amorphous InGaZnO₄ (bare surface), recoil ejection of Zn from the surface, kick along the outward normal to the Zn atom, which has 3 Zn-O bonds to the surface and lies 1.55 Å below the highest atom, 1.16 nm² cell at 0 K by r2SCAN molecular dynamics (remark: not checked against measurements; a learned potential made the glass) => estimated asymptotic outward kinetic energy of Zn for an initial recoil energy of 11.84 eV 1.18 eV, estimated asymptotic outward kinetic energy of Zn for an initial recoil energy of 12.58 eV 2.42 eV
bare wurtzite ZnO(101̄0), recoil ejection of Zn from the surface, kick 50° from the outward normal at a random open azimuth to the Zn atom, which has 3 Zn-O bonds to the surface and lies 0.34 Å below the highest atom, 1.34 nm² cell at 0 K by r2SCAN molecular dynamics (remark: not checked against measurements; may be off, as the trajectory didn't conserve energy well) => estimated asymptotic outward kinetic energy of Zn for an initial recoil energy of 10.81 eV 0.09 eV